{"compound": "K4O12Br", "space_group": "Im-3, cubic", "method": "DFT (r2SCAN)", "quadrupole coupling size (Br) [MHz]": 0.135, "highest NQR line (Br) [MHz]": 0.071, "field gradient Vzz (O) [×10²¹ V/m²]": 18.3, "field gradient's asymmetry (O)": 0.80, "quadrupole coupling size (O) [MHz]": 11.4, "highest NQR line (O) [MHz]": 3.10}